| Formula | Space group | Theory | Remark | Result |
|---|---|---|---|---|
| BaGa2Ge2 | I4/mmm, no. 139 | r2SCAN meta-GGA | - | average volume per atom 23.6 Å3/atom |
| CsH3 | R3m, no. 160 | r2SCAN+rVV10 | - | density 2.78 g/cm^3; energy relative to competing phases 35 meV atom⁻¹; atomisation energy per atom 2.06 eV/atom |
| Ag4Cl12Mn2Na | P-1, no. 2 | r2SCAN+U+rVV10 | - | calculated direct band gap 0.23 eV |
| CrF6PdTl | Pmmm, no. 47 | r2SCAN+U | - | density 5.70 g/cm^3; energy relative to competing phases 73 meV atom⁻¹ |
| BrGdH2 | R-3m, no. 166 | r2SCAN+rVV10 | - | E_f -1.24 eV/atom |
| O3SnSr | Imma, no. 74 | r2SCANh | - | magnetization M 0.00 Bohr magnetons per atom |
| SSeTa7Zr | P4/nmm, no. 129 | DFT (PBE) | - | E_f -0.42 eV/atom |
| InTaF6 | P-31c | DFT (PBE) | - | average volume per atom 26.1 Å3/atom |
| AlNaNiO4 | P2/m, no. 10 | r2SCAN+rVV10 | - | density 4.32 g/cm^3; energy relative to competing phases 110 meV atom⁻¹; atomisation energy per atom 4.98 eV/atom |
| Ag2Cu2O3 | I4_1/amd, no. 141 | a test of r2SCAN's magnetic order (no splitting calculated) | - | average altermagnetic splitting ⟨ΔE⟩ from HSE06 0.000 eV |
| Be3O(CN2)2 | I-4m2 | r2SCAN meta-GGA | - | density 2.33 g/cm^3; atomisation energy per atom 5.86 eV/atom |
| CoMnSi2N4 | I-4 | r2SCAN meta-GGA | - | E_f -0.88 eV/atom |
| CNV2 | R-3m, no. 166 | r2SCAN meta-GGA | - | E_f -0.87 eV/atom |
| MnZn3 | C222 | DFT (PBE) | - | density 6.97 g/cm^3; energy relative to competing phases 177 meV atom⁻¹; atomisation energy per atom 1.65 eV/atom; density of states at the Fermi level 0.53 per eV per atom |
| FeCo2NiB4 | Pmm2 | r2SCAN meta-GGA | - | density 7.38 g/cm^3; energy relative to competing phases 17 meV atom⁻¹; atomisation energy per atom 5.70 eV/atom; density of states at the Fermi level 0.32 per eV per atom |
| Li4GeO4 | Cmcm | DFT (PBE) | - | calculated direct band gap 4.15 eV |
| Ba3Cl2Se2 | R-3m, no. 166 | DD-RSH-CAM with spin-orbit coupling | - | calculated E_gap 4.46 eV |
| NiPaSi | P-6m2, no. 187 | r2SCAN meta-GGA | - | density 10.00 g/cm^3; energy relative to competing phases 5 meV atom⁻¹; atomisation energy per atom 5.95 eV/atom; density of states at the Fermi level 0.85 per eV per atom |
| AgAlF6Rb | Imma, no. 74 | r2SCAN meta-GGA | - | average volume per atom 14.6 Å3/atom |
| Hf2NiO5 | I4/m, no. 87 | DFT (PBE) | - | calculated E_gap 0.29 eV |
| CoO3Rb | P6_3/mmc, no. 194 | r2SCAN meta-GGA | - | density 4.35 g/cm^3; energy relative to competing phases 109 meV atom⁻¹; atomisation energy per atom 3.98 eV/atom; density of states at the Fermi level 0.46 per eV per atom |
| GdHgPd2 | Fm-3m, no. 225 | r2SCAN meta-GGA | the magnetic order is undecided | maximum local magnetic moment 7.06 μ_B; J_s 0.00 T; modulus of the electron spin polarization P(E_F) 0.0 %; energetic preference for ferromagnetism over the lowest-lying alternative ordering -4 meV per magnetic atom |
| AuBi2GdO6 | P2/m, no. 10 | r2SCAN meta-GGA | - | E_f -1.67 eV/atom |
| double perovskite MgO6Pb2Te | Fm-3m, no. 225 | DFT (PBE) | - | density 8.34 g/cm^3; energy relative to competing phases 26 meV atom⁻¹; atomisation energy per atom 4.26 eV/atom |
| Co4Fe3O8Zn | R-3m, no. 166 | r2SCAN meta-GGA | - | density 6.48 g/cm^3; energy relative to competing phases 191 meV atom⁻¹; atomisation energy per atom 4.75 eV/atom; density of states at the Fermi level 0.23 per eV per atom |
| Rh3Sn | P6_3/mmc, no. 194 | r2SCAN meta-GGA | - | density 11.74 g/cm^3; energy relative to competing phases 12 meV atom⁻¹; atomisation energy per atom 5.16 eV/atom; density of states at the Fermi level 0.79 per eV per atom |
| O6Ra2ThTi | Fm-3m, no. 225 | r2SCAN meta-GGA | - | E_f -3.42 eV/atom |
| ordered PdSe1.5S0.5 | P-1, no. 2 | HSE06 hybrid DFT | - | calculated direct band gap 1.35 eV |
| As2Ca2Cd | Cmc2_1, no. 36 | r2SCAN+rVV10 | - | E_f -1.12 eV/atom |
| Li3Mg2Ru10Si5 | I4/mmm, no. 139 | r2SCAN meta-GGA | - | E_f -0.34 eV/atom |
| B2P3W4 | Pmm2, no. 25 | DFT (PBE) | - | E_f -0.19 eV/atom |
| F5LiMg2 | Cc, no. 9 | r2SCAN meta-GGA | - | G 40 GPa; Young's modulus E 102 GPa |